At the HSE06 on r2SCAN geometries level, an O atom (bonded to 3 In and 1 Zn; 2.77 Å from the defect) at an O vacancy holding one H (charge -1; as H on metal; the missing O was bonded to 2 In and 2 Zn; nearest metals Zn at 2.1 Å, Zn at 2.2 Å, In at 2.5 Å, In at 2.5 Å and In at 3.2 Å) in amorphous In-Zn oxide (In:Zn = 2:1) (remark: such values missed their lab check; a learned potential made the glass; the structure isn't a minimum in HSE06; it may ionize in a larger cell; metals trap two of the electrons, and in HSE06 such forms are almost never as stable as charge +1; includes a lasting rearrangement of the glass) shows a C_Q(¹⁷O) of 2.39 MHz.